Calculated properties

r2SCAN+rVV10 predicts that the etch step *AlF2 + HF(g) → *AlF2-F + H (on 1 O), where F is shared with Al (HF splitting its H-F bond; once the site has reacted with 2 HF) on unterminated a-Al₂O₃ slab (at a site with one Al that starts bonded to F at 1.67, F at 1.75, O at 1.87, O at 1.89 and O at 1.94 Å, 1.11 nm² cell) (remark: not checked against measurements; one patch of a glass that a learned potential made; other bonds change too) has an energy of the same dissociation (from the separated reactants to its lowest product found, which may be bonded otherwise than in the equation) of -1.67 eV.

ωB97M-V//r2SCAN+rVV10 gives the etch step *HfF2 + HF(g) → *HfF2-F + H (on 1 O), where F is shared with Hf (HF splitting its H-F bond; once the site has reacted with 2 HF) on clean m-HfO₂(001) (A = 1.06 nm² per surface cell) (remark: not checked against measurements; other bonds change too; the surface is metastable, as it has a lower form) an energy of the same dissociation (from the separated reactants to its lowest product found, which may be bonded otherwise than in the equation) of -1.72 eV.

HSE06-D3(BJ)//r2SCAN+rVV10 gives the etch step Cl2(g) → Cl (on 1 Ga and 1 N) + Cl (on 1 Ga) (Cl2 breaking its Cl-Cl bond) on clean GaN(10-10) surface (A = 0.99 nm² per surface cell) (remark: not checked against measurements) an energy of the same dissociation (from the separated reactants to its lowest product found, which may be bonded otherwise than in the equation) of -3.28 eV.

RPBE//r2SCAN+rVV10 predicts that the etch step Br2(g) → 2 Br (each on 1 Ge) (Br2 breaking its Br-Br bond) on clean germanium (100) surface with buckled dimers in a p(2×2) arrangement (1.28 nm² slab model) (remark: not checked against measurements) has an energy of the same dissociation (from the separated reactants to its lowest product found, which may be bonded otherwise than in the equation) of -3.10 eV.